DFT results

According to DFT-r2SCAN, RbLiPbF6 [P-31c] has an average volume of rubidium atoms by Bader partitioning of 27.2 Å³, an average volume of lithium atoms by Bader partitioning of 3.0 Å³, an average volume of lead atoms by Bader partitioning of 13.2 Å³ and an average volume of fluorine atoms by Bader partitioning of 17.1 Å³.

At the DFT-r2SCAN level, Pd4SrGe [C2/m] shows an average volume of strontium atoms by Bader partitioning of 18.3 Å³, an average volume of palladium atoms by Bader partitioning of 20.0 Å³ and an average volume of germanium atoms by Bader partitioning of 15.9 Å³.

According to DFT-r2SCAN, Fe5Ti6Ge [Immm] has an average volume of titanium atoms by Bader partitioning of 10.4 Å³, an average volume of iron atoms by Bader partitioning of 17.0 Å³ and an average volume of germanium atoms by Bader partitioning of 20.1 Å³.

According to r2SCAN+rVV10, C20H20I3N4O2Re [P-1] has an average volume of nitrogen atoms by Bader partitioning of 12.4 Å³, an average volume of hydrogen atoms by Bader partitioning of 6.3 Å³, an average volume of rhenium atoms by Bader partitioning of 11.2 Å³, an average volume of carbon atoms by Bader partitioning of 11.4 Å³, an average volume of oxygen atoms by Bader partitioning of 16.3 Å³ and an average volume of iodine atoms by Bader partitioning of 51.1 Å³.

At the DFT-r2SCAN level, Ga3Mg5Ba [Cmcm] shows an average volume of barium atoms by Bader partitioning of 31.4 Å³, an average volume of magnesium atoms by Bader partitioning of 8.8 Å³ and an average volume of gallium atoms by Bader partitioning of 48.0 Å³.

According to r2SCAN+rVV10, ScY3Ba3Te8 [R-3m] has an average volume of barium atoms by Bader partitioning of 29.3 Å³, an average volume of yttrium atoms by Bader partitioning of 17.0 Å³, an average volume of scandium atoms by Bader partitioning of 12.8 Å³ and an average volume of tellurium atoms by Bader partitioning of 48.1 Å³.

At the DFT-r2SCAN level, Al8Ir4V3 [Pm-3m] shows an average volume of vanadium atoms by Bader partitioning of 11.7 Å³, an average volume of iridium atoms by Bader partitioning of 33.1 Å³ and an average volume of aluminum atoms by Bader partitioning of 6.2 Å³.

According to DFT-r2SCAN, Lu2BaF8 [C2/m] has an average volume of barium atoms by Bader partitioning of 22.3 Å³, an average volume of lutetium atoms by Bader partitioning of 11.2 Å³ and an average volume of fluorine atoms by Bader partitioning of 13.0 Å³.

According to DFT-r2SCAN, In21Pd10La4 [C2/m] has an average volume of lanthanum atoms by Bader partitioning of 22.8 Å³, an average volume of palladium atoms by Bader partitioning of 21.6 Å³ and an average volume of indium atoms by Bader partitioning of 21.6 Å³.

According to DFT-r2SCAN, Al3Pd2Ce [P6/mmm] has an average volume of cerium atoms by Bader partitioning of 20.9 Å³, an average volume of palladium atoms by Bader partitioning of 24.8 Å³ and an average volume of aluminum atoms by Bader partitioning of 12.7 Å³.

According to r2SCAN+rVV10, Bi2RhCa6 [P-62m] has an average volume of calcium atoms by Bader partitioning of 16.8 Å³, an average volume of rhodium atoms by Bader partitioning of 57.0 Å³ and an average volume of bismuth atoms by Bader partitioning of 56.2 Å³.

At the r2SCAN+rVV10 level, Np2CrK2S6 [C2/m] shows an average volume of potassium atoms by Bader partitioning of 21.8 Å³, an average volume of chromium atoms by Bader partitioning of 10.3 Å³, an average volume of neptunium atoms by Bader partitioning of 19.8 Å³ and an average volume of sulfur atoms by Bader partitioning of 31.2 Å³.

According to DFT-r2SCAN, PbLi3F7 [Cm] has an average volume of lithium atoms by Bader partitioning of 3.2 Å³, an average volume of lead atoms by Bader partitioning of 12.6 Å³ and an average volume of fluorine atoms by Bader partitioning of 14.6 Å³.

According to DFT-r2SCAN, VMn3Mg2S8 [C2/m] has an average volume of magnesium atoms by Bader partitioning of 6.5 Å³, an average volume of manganese atoms by Bader partitioning of 10.3 Å³, an average volume of vanadium atoms by Bader partitioning of 9.7 Å³ and an average volume of sulfur atoms by Bader partitioning of 27.3 Å³.

According to DFT-r2SCAN, WTh3N6 [Cmc21] has an average volume of thorium atoms by Bader partitioning of 18.9 Å³, an average volume of tungsten atoms by Bader partitioning of 12.7 Å³ and an average volume of nitrogen atoms by Bader partitioning of 15.4 Å³.

According to DFT-r2SCAN, K3CrC6N6 [P21/c] has an average volume of potassium atoms by Bader partitioning of 21.4 Å³, an average volume of chromium atoms by Bader partitioning of 8.3 Å³, an average volume of carbon atoms by Bader partitioning of 13.1 Å³ and an average volume of nitrogen atoms by Bader partitioning of 24.0 Å³.

According to r2SCAN+rVV10, MnNiSe4 [P2/m] has an average volume of nickel atoms by Bader partitioning of 10.3 Å³, an average volume of manganese atoms by Bader partitioning of 10.0 Å³ and an average volume of selenium atoms by Bader partitioning of 25.4 Å³.

According to DFT-r2SCAN, Ni2Mn [Pnma] has an average volume of manganese atoms by Bader partitioning of 10.6 Å³ and an average volume of nickel atoms by Bader partitioning of 12.1 Å³.

At the r2SCAN+rVV10 level, C9H4Cl3IO [P-1] shows an average volume of carbon atoms by Bader partitioning of 10.3 Å³, an average volume of hydrogen atoms by Bader partitioning of 5.5 Å³, an average volume of oxygen atoms by Bader partitioning of 13.0 Å³, an average volume of iodine atoms by Bader partitioning of 42.3 Å³ and an average volume of chlorine atoms by Bader partitioning of 29.6 Å³.

At the r2SCAN+U level, V3PaO6 [R3] shows an average volume of protactinium atoms by Bader partitioning of 15.9 Å³, an average volume of vanadium atoms by Bader partitioning of 9.0 Å³ and an average volume of oxygen atoms by Bader partitioning of 12.4 Å³.

At the DFT-r2SCAN level, In4Ir2La3 [P-6] shows an average volume of lanthanum atoms by Bader partitioning of 22.8 Å³, an average volume of iridium atoms by Bader partitioning of 27.4 Å³ and an average volume of indium atoms by Bader partitioning of 25.4 Å³.

According to DFT-r2SCAN, Zr6AlSn [P4/mmm] has an average volume of zirconium atoms by Bader partitioning of 19.7 Å³, an average volume of aluminum atoms by Bader partitioning of 24.2 Å³ and an average volume of tin atoms by Bader partitioning of 30.4 Å³.

According to DFT-r2SCAN, Ga8Co4Sr [I4/mmm] has an average volume of strontium atoms by Bader partitioning of 16.5 Å³, an average volume of cobalt atoms by Bader partitioning of 13.4 Å³ and an average volume of gallium atoms by Bader partitioning of 15.5 Å³.

According to r2SCAN+rVV10, Bi2HfCa [R3m] has an average volume of calcium atoms by Bader partitioning of 15.8 Å³, an average volume of hafnium atoms by Bader partitioning of 17.3 Å³ and an average volume of bismuth atoms by Bader partitioning of 43.0 Å³.

According to DFT-r2SCAN, FeMn3La2Ge4 [P-4m2] has an average volume of lanthanum atoms by Bader partitioning of 22.2 Å³, an average volume of manganese atoms by Bader partitioning of 14.4 Å³, an average volume of iron atoms by Bader partitioning of 15.0 Å³ and an average volume of germanium atoms by Bader partitioning of 22.9 Å³.

According to r2SCAN+U+rVV10, KNiBr3 [Pnma] has an average volume of potassium atoms by Bader partitioning of 20.4 Å³, an average volume of nickel atoms by Bader partitioning of 11.4 Å³ and an average volume of bromine atoms by Bader partitioning of 32.7 Å³.

According to r2SCAN+rVV10, Cs3AsO3 [P213] has an average volume of cesium atoms by Bader partitioning of 34.6 Å³, an average volume of arsenic atoms by Bader partitioning of 22.5 Å³ and an average volume of oxygen atoms by Bader partitioning of 16.8 Å³.

At the DFT-r2SCAN level, Cu2BaGeS4 [I222] shows an average volume of barium atoms by Bader partitioning of 27.0 Å³, an average volume of copper atoms by Bader partitioning of 16.4 Å³, an average volume of germanium atoms by Bader partitioning of 12.7 Å³ and an average volume of sulfur atoms by Bader partitioning of 27.8 Å³.

At the DFT-r2SCAN level, Ga2SrSi2O8 [P21/c] shows an average volume of strontium atoms by Bader partitioning of 17.9 Å³, an average volume of gallium atoms by Bader partitioning of 8.7 Å³, an average volume of silicon atoms by Bader partitioning of 2.8 Å³ and an average volume of oxygen atoms by Bader partitioning of 17.2 Å³.

At the DFT-r2SCAN level, BiInPt2Hf2 [I-42d] shows an average volume of hafnium atoms by Bader partitioning of 15.3 Å³, an average volume of platinum atoms by Bader partitioning of 27.1 Å³, an average volume of indium atoms by Bader partitioning of 20.8 Å³ and an average volume of bismuth atoms by Bader partitioning of 26.3 Å³.

According to r2SCAN+U+rVV10, VTl2Br4 [Pbam] has an average volume of thallium atoms by Bader partitioning of 32.0 Å³, an average volume of vanadium atoms by Bader partitioning of 12.6 Å³ and an average volume of bromine atoms by Bader partitioning of 33.1 Å³.

According to DFT-r2SCAN, Au3RhMg4 [P4/mmm] has an average volume of magnesium atoms by Bader partitioning of 5.5 Å³, an average volume of rhodium atoms by Bader partitioning of 26.1 Å³ and an average volume of gold atoms by Bader partitioning of 28.6 Å³.